DFT results

Q: What does r²SCAN + a Boltzmann size-effect model give for MgCu2-type Mo2Hf (monocrystalline with (111) top facet, current flow along [10-1], zero surface specularity) (remark: not checked against measurements; its bulk resistivity comes from a calculation that missed its lab check)?
A: The ρ(295 K) of a square wire, w = h = 5 nm is 32.5 micro-ohm cm, the ρ(295 K) of a square wire, w = h = 10 nm is 22.5 micro-ohm cm and the ρ(295 K) of a square wire, w = h = 20 nm is 17.2 micro-ohm cm.

Q: What does r²SCAN + a Boltzmann size-effect model give for L12 LaSn3 (Pm-3m) ((001) top surface, current along [100], single crystal with fully diffuse surfaces) (remark: not checked against measurements; its bulk resistivity comes from a calculation that missed its lab check; the lattice has imaginary phonons at 295 K in one or more functionals)?
A: The ρ(295 K) of a square wire, w = h = 5 nm is 47.1 micro-ohm cm, the ρ(295 K) of a square wire, w = h = 10 nm is 36.6 micro-ohm cm and the ρ(295 K) of a square wire, w = h = 20 nm is 31.4 micro-ohm cm.

Task: estimate the r²SCAN + a Boltzmann size-effect model result for CrB-type AlHf (monocrystalline with (101) top facet, current flow along [10-1], zero surface specularity) (remark: not checked against measurements; its bulk resistivity comes from a calculation that missed its lab check).
Answer: ρ(295 K) of a square wire, w = h = 5 nm 62.4 micro-ohm cm, ρ(295 K) of a square wire, w = h = 10 nm 44.5 micro-ohm cm and ρ(295 K) of a square wire, w = h = 20 nm 35.9 micro-ohm cm

Task: estimate the r²SCAN + a Boltzmann size-effect model result for the Li-Au-In compound Li2AuIn (F-43m) (Fuchs–Sondheimer p = 0, no grain-boundary scattering, averaged over orientations) (remark: not checked against measurements; its bulk resistivity comes from a calculation that missed its lab check).
Answer: ρ(295 K) of a square wire, w = h = 5 nm 27.9 micro-ohm cm, ρ(295 K) of a square wire, w = h = 10 nm 18.3 micro-ohm cm, ρ(295 K) of a square wire, w = h = 20 nm 13.4 micro-ohm cm and ρ(295 K) of a square wire, w = h = 50 nm 10.6 micro-ohm cm

Task: estimate the r²SCAN + a Boltzmann size-effect model result for Ca2MgPt2 (Immm) ((010) top surface, current in that plane and perpendicular to [100], single crystal with fully diffuse surfaces) (remark: not checked against measurements; its bulk resistivity comes from a calculation that missed its lab check).
Answer: ρ(295 K) of a square wire, w = h = 5 nm 40.8 micro-ohm cm, ρ(295 K) of a square wire, w = h = 10 nm 26.6 micro-ohm cm and ρ(295 K) of a square wire, w = h = 20 nm 19.3 micro-ohm cm

Task: estimate the r²SCAN + a Boltzmann size-effect model result for rock-salt HfN (Fm-3m) ((001) top surface, current along [110], single crystal with fully diffuse surfaces) (remark: not checked against measurements; its bulk resistivity comes from a calculation that missed its lab check).
Answer: ρ(295 K) of a square wire, w = h = 5 nm 28.2 micro-ohm cm, ρ(295 K) of a square wire, w = h = 10 nm 21.4 micro-ohm cm and ρ(295 K) of a square wire, w = h = 20 nm 18.2 micro-ohm cm

Q: What does r²SCAN + a Boltzmann size-effect model give for CrB-type ZrAl (Cmcm) ((101) top surface, current along [10-1], single crystal with fully diffuse surfaces) (remark: not checked against measurements; its bulk resistivity comes from a calculation that missed its lab check)?
A: The ρ(295 K) of a square wire, w = h = 5 nm is 67.7 micro-ohm cm, the ρ(295 K) of a square wire, w = h = 10 nm is 49.2 micro-ohm cm and the ρ(295 K) of a square wire, w = h = 20 nm is 40.3 micro-ohm cm.

Task: estimate the r²SCAN + a Boltzmann size-effect model result for the magnesium nickel germanide MgNiGe (Pnma) (Fuchs–Sondheimer p = 0, no grain-boundary scattering, averaged over orientations) (remark: not checked against measurements; its bulk resistivity comes from a calculation that missed its lab check).
Answer: ρ(295 K) of a square wire, w = h = 5 nm 53.7 micro-ohm cm, ρ(295 K) of a square wire, w = h = 10 nm 37.0 micro-ohm cm, ρ(295 K) of a square wire, w = h = 20 nm 28.4 micro-ohm cm and ρ(295 K) of a square wire, w = h = 50 nm 23.3 micro-ohm cm

Task: estimate the r²SCAN + a Boltzmann size-effect model result for MgIn3 (Pm-3m) ((110) top surface, current in that plane and perpendicular to [001], single crystal with fully diffuse surfaces) (remark: not checked against measurements; its bulk resistivity comes from a calculation that missed its lab check).
Answer: ρ(295 K) of a square wire, w = h = 5 nm 25.1 micro-ohm cm, ρ(295 K) of a square wire, w = h = 10 nm 16.8 micro-ohm cm and ρ(295 K) of a square wire, w = h = 20 nm 12.4 micro-ohm cm

Task: estimate the r²SCAN + a Boltzmann size-effect model result for CrB-type vanadium monoboride (Cmcm) ((110) single crystal, in-plane transport perpendicular to [001], fully diffuse surface scattering (p = 0)) (remark: not checked against measurements; its bulk resistivity comes from a calculation that missed its lab check).
Answer: ρ(295 K) of a square wire, w = h = 5 nm 33.5 micro-ohm cm, ρ(295 K) of a square wire, w = h = 10 nm 21.3 micro-ohm cm and ρ(295 K) of a square wire, w = h = 20 nm 15.1 micro-ohm cm

Task: estimate the r²SCAN + a Boltzmann size-effect model result for the Al-Ni-Sc compound Al2NiSc (Cmcm) (monocrystalline with (111) top facet, current flow along [1-10], zero surface specularity) (remark: not checked against measurements; its bulk resistivity comes from a calculation that missed its lab check).
Answer: ρ(295 K) of a square wire, w = h = 5 nm 46.7 micro-ohm cm, ρ(295 K) of a square wire, w = h = 10 nm 33.2 micro-ohm cm and ρ(295 K) of a square wire, w = h = 20 nm 26.2 micro-ohm cm

Q: What does r²SCAN + a Boltzmann size-effect model give for blue gold (In2Au) (monocrystalline with (001) top facet, current flow along [110], zero surface specularity) (remark: not checked against measurements; its bulk resistivity comes from a calculation that missed its lab check)?
A: The ρ(295 K) of a square wire, w = h = 5 nm is 31.6 micro-ohm cm, the ρ(295 K) of a square wire, w = h = 10 nm is 19.4 micro-ohm cm and the ρ(295 K) of a square wire, w = h = 20 nm is 13.3 micro-ohm cm.

Q: What does r²SCAN + a Boltzmann size-effect model give for L12 Rh3Zr (Pm-3m) (monocrystalline with (110) top facet, current flow along [001], zero surface specularity) (remark: not checked against measurements; its bulk resistivity comes from a calculation that missed its lab check)?
A: The ρ(295 K) of a square wire, w = h = 5 nm is 23.2 micro-ohm cm, the ρ(295 K) of a square wire, w = h = 10 nm is 17.7 micro-ohm cm and the ρ(295 K) of a square wire, w = h = 20 nm is 14.7 micro-ohm cm.

Q: What does r²SCAN + a Boltzmann size-effect model give for gamma-titanium monoaluminide (monocrystalline with (110) top facet, current flow along [1-10], zero surface specularity) (remark: not checked against measurements; its bulk resistivity comes from a calculation that missed its lab check)?
A: The ρ(295 K) of a square wire, w = h = 5 nm is 28.7 micro-ohm cm, the ρ(295 K) of a square wire, w = h = 10 nm is 21.2 micro-ohm cm and the ρ(295 K) of a square wire, w = h = 20 nm is 17.5 micro-ohm cm.

Task: estimate the r²SCAN + a Boltzmann size-effect model result for cubic rhodium monosilicide (P213) (monocrystalline with (001) top facet, current flow along [100], zero surface specularity) (remark: not checked against measurements; its bulk resistivity comes from a calculation that missed its lab check; leaves out conduction by topological surface states).
Answer: ρ(295 K) of a square wire, w = h = 5 nm 217 micro-ohm cm, ρ(295 K) of a square wire, w = h = 10 nm 148 micro-ohm cm and ρ(295 K) of a square wire, w = h = 20 nm 108 micro-ohm cm

Q: What does r²SCAN + a Boltzmann size-effect model give for LiAg2Al (Fm-3m) (averaged over orientations, single crystal with fully diffuse surfaces) (remark: not checked against measurements; its bulk resistivity comes from a calculation that missed its lab check)?
A: The ρ(295 K) of a square wire, w = h = 5 nm is 21.7 micro-ohm cm, the ρ(295 K) of a square wire, w = h = 10 nm is 13.2 micro-ohm cm, the ρ(295 K) of a square wire, w = h = 20 nm is 8.87 micro-ohm cm and the ρ(295 K) of a square wire, w = h = 50 nm is 6.27 micro-ohm cm.